C24H16F4I2N2 (space group P-1), -1.2% uniaxial strain along [010]
functional: rVV10
remark: doubtful: the cells may differ in a second way, such as a distortion that only some of them made, so their differences needn't come from the stated change
harmonic mean of the directional hole effective masses: 4.315 m_0
uniaxial stress (+ tensile, − compressive): 0.058 GPa

tetragonal Ba3Sc2Cr2As2O5 (space group I4/mmm), (100)-plane biaxial strain: -3%
functional: PET-OMat-S (machine-learned potential)
average volume per atom: 17.5 Å^3/atom

trigonal LiHf2N3 (space group P-3m1)
functional: PBEsol
CBM effective mass: 0.59 m_0

cubic CuHf (space group Pm-3m)
functional: PBEsol
spin polarization around the Fermi energy: 1.24 %

tetragonal Ge5S2SeTe2 (space group I4mm)
functional: r²SCAN
harmonic mean of the directional hole effective masses: 0.184 m_0
median optical transition energy: 1.676 eV

tetragonal CrNiAl2 (space group P4/mmm)
functional: r²SCAN
lowest q = 0 optical phonon frequency ν_opt (minus sign if imaginary): 193.3 1/cm

rhombohedral Au2AgSn (space group R3m)
functional: PBEsol
remark: doubtful
average vF: 10.16 10⁵ m/s

NaAgMnTe2 (space group Cm), at 0.5 GPa
functional: PBEsol
harmonic mean of the directional hole effective masses: 0.308 m_0
maximum local spin moment: 4.053 μ_B

Ba3As2S8 (space group P-3m1), +1.5% biaxial strain in the (0001) plane
functional: HSE06
theoretical smallest valence-to-conduction band gap at the same k-point: 2.398 eV
harmonic mean of the directional hole effective masses: 0.842 m_0
median optical transition energy: 7.346 eV

scheelite-type barium tungstate, [001]–[110] shear strain: +6.75%
functional: mBEEF
remark: doubtful
CBM effective mass: 2.05 m_0

hexagonal W2MoCrN4 (space group P-62m)
functional: PBEsol
ΔEf: -0.49 eV/atom

Y5ScNi2Zn4 (space group C2/m)
functional: r²SCAN
min. Sc–1NN distance: 2.972 Å
longest Sc–neighbour distance in the first coordination sphere: 3.467 Å